formula	symmetry	case	functional	remark	γ_surf [J/m^2]
L12 Zn₃Ti	-	(111) facet, 4.5 Å thick	DFT-PBE	doubtful: it includes the strain energy of another functional's geometry	1.1
Hf2Pd	I4/mmm	(100) surface, 6.5 Å film	DFT-PBEsol	-	2.2
HfN (hafnium nitride)	P6₃/mmc	(101̄0) facet, 13.6 Å thick	rVV10	doubtful: it includes the strain energy of another functional's geometry	2.3
B2 W₀.₅Mo₀.₅	Pm3̄m	(110) facet, 13.3 Å thick	DFT-PBEsol	-	3.3
InSb	Imm2	(100) surface, 14.0 Å film	DFT-PBE	doubtful: it includes the strain energy of another functional's geometry	0.3
CuGaAl	F-43m	(110) surface, 8.1 Å film	DFT-PBEsol	-	1.3
MnCo	Pm3̄m	(110) facet, 6.0 Å thick	DFT-PBEsol	-	2.8
RuMo	P6̄m2	(112̄0) facet, 6.9 Å thick	PET-MAD-S 1.6 (machine-learned potential)	-	2.9